When a Ga dangling bond (backed by three N) with added H near the interface of SiO2 on the polar faces of GaN (d = 0.7 Å into GaN, interface 1: Ga-polar GaN(0001)/SiO2) is calculated with TASK (remark: one site in one model; a lower structure may be missing; the passivant doesn't stay bonded at the defect; the defect moves or rebonds away from this site; its depth differs with its charge; the same calculation in HSE06 missed its lab check), the transition level above valence band of GaN (+2/0) is 1.00 eV. We ran r²SCAN on an N vacancy near the pseudomorphic Al0.25Ga0.75N/GaN(0001) interface (1.6 Å into the GaN from interface 1 (Ga-face (0001) GaN against Al0.25Ga0.75N), site bonded to 4 Ga) (remark: one site in one model; one charge is only metastable; the same calculation in HSE06 missed its lab check) and found that its transition level above valence band of GaN (+3/+2) is -0.09 eV, its transition level above valence band of GaN (+3/+1) is -0.11 eV, its transition level above valence band of GaN (+2/+1) is -0.12 eV, its transition level above valence band of GaN (+1/0) is 2.41 eV and its transition level above valence band of GaN (0/-1) is 2.57 eV. When O-vacancy defect near the interface between Al2O3 and GaN(0001) (N-face (000-1) GaN/a-Al2O3 interface 2, site 1.1 Å into the Al2O3, bonded to 3 Al) is calculated with TASK (remark: one site in one model; the glass itself may hold the carrier; the defect moves or rebonds away from this site; the same calculation in HSE06 missed its lab check), the transition level above valence band of GaN (+1/0) is 0.64 eV. We ran HSE on interstitial H near the interface of Si3N4 on the polar faces of GaN (5.4 Å into the GaN from interface 2, the N face, (000-1), of GaN against Si3N4, bonded to 1 Ga + 1 N at charge +1, bonded to 3 Ga at charge -1) (remark: one site in one model; this method missed its lab check) and found that its transition level above valence band of GaN (+1/-1) is 2.73 eV, its transition level below conduction band of GaN (+1/-1) is 0.48 eV, its transition level above valence band of amorphous Si3N4 (+1/-1) is 2.48 eV and its transition level below conduction band of amorphous Si3N4 (+1/-1) is 1.96 eV.